DFT results

Compound & Case & Functional & Remark & Core-level Ga 2p binding-energy shift (relative to its element's mean in the defect-free film) [eV] \\
\hline
melt-quenched amorphous InGaZnO₄ (quench rate 270 K/ps) & Ga atom (with a share of the trapped electrons; neighbours O at 1.85, 1.92 and 1.96 Å; nearest metal In at 2.76 Å; 1.69 Å from the defect) at an O vacancy (charge 0; the missing O was bonded to 1 In, 1 Ga and 2 Zn; nearest metals Ga at 1.7 Å, In at 1.8 Å, Zn at 2.5 Å, Zn at 2.6 Å and Ga at 3.4 Å) & LAK ΔSCF on r²SCAN geometries & not checked against measurements; a learned potential made the glass & -0.49 \\